Crystal & Symmetry & Case & measured & Method & ΔH$_{f}$ [eV per atom] \\
\hline
TiTaC$_{2}$ & P$\bar{3}$m1, No. 164 & - & - & r2SCAN meta-GGA & -0.8 \\
K$_{8}$Pb$_{3}$HgCl$_{16}$ & C2/m, No. 12 & - & - & r2SCAN+rVV10 & -1.9 \\
Bi$_{4}$MgTe$_{7}$ & P$\bar{3}$m1, No. 164 & - & - & r2SCAN+rVV10 & -0.4 \\
Pb2Bi2NiTi3O12 & P1 & - & - & r2SCAN+U & -2.2 \\
Mg8CdZn3Te12 & P1 & - & - & r2SCAN+rVV10 & -0.9 \\
Ca3La2Ag3IrF18 & Pm & - & - & PBE0 & -3.1 \\
rock-salt DyS & - & - & - & r2SCAN meta-GGA & -2.3 \\
PrNiGe & Pnma, No. 62 & - & - & r2SCAN meta-GGA & -0.7 \\
MgAl$_{2}$GeN$_{4}$ & Pmn2$_{1}$, No. 31 & - & - & HSE06 hybrid DFT & -1.1 \\
PdTl$_{2}$ & I4/mcm, No. 140 & - & - & r2SCAN meta-GGA & -0.2 \\
SrGa$_{2}$Sb$_{2}$O$_{7}$ & R32, No. 155 & - & - & r2SCAN+rVV10 & -2.0 \\
LuAg & Pm-3m & - & - & r2SCAN meta-GGA & -0.3 \\
SrLa$_{4}$Si$_{3}$O$_{13}$ & P$\bar{3}$, No. 147 & - & - & r2SCAN meta-GGA & -3.6 \\
defect stannite ZnGa$_{2}$Se$_{4}$ & I$\bar{4}$2m, No. 121 & - & - & r2SCAN+rVV10 & -0.8 \\
cubic perovskite RbTaO$_{3}$ & - & - & - & r2SCAN meta-GGA & -2.8 \\
quadruple perovskite CaCu3Mn4O12 & Im-3 & - & - & r2SCAN meta-GGA & -1.8 \\
CrPt$_{5}$ & Cmmm, No. 65 & - & - & r2SCAN meta-GGA & -0.2 \\
LiSrGaN$_{2}$ & C2/m, No. 12 & - & - & r2SCAN meta-GGA & -0.8 \\
Rb2AgBiF6 & Fm-3m & - & - & optB86b-vdW & -2.4 \\
Hg$_{4}$SiS$_{6}$ & Cc, No. 9 & - & - & HSE06 hybrid DFT & -0.4 \\
Y27BN26 & Fm-3m & no spin & - & r2SCANh & -1.8 \\
L10 AgAu & P4/mmm, No. 123 & - & Ag0.5Au0.5 (alloy, Fm-3m): formation enthalpy -0.95 kcal/mol, or -0.0412 eV/atom (solid solution) & r2SCAN meta-GGA & -0.1 \\
RhAl31Bi16Sb16 & C2 & - & - & r2SCAN+rVV10 & -0.1 \\
HeCa16 & Im-3m & no spin & - & r2SCAN meta-GGA & 0.1 \\